Computed values

Within PBE0+SOC, In2AlGa3As4Sb2 (Cm, no. 8) is found to have an energy of mixing ΔE_mix (reference states: InGa2As2Sb and InAl2As2Sb, both in space group Cm) of 7.493 meV per atom.